r²SCAN+rVV10 run on PdTcO5 [P1] finished: hole mass within layers = 2.2 m_e, hole density of states mass = 7.7 m_e, effective density of valence states at 300 K = 5.3e+20 per cm³, distance to the next valence band of its spin = 0.09 eV, distance to the valence top of the other spin = 0.00 eV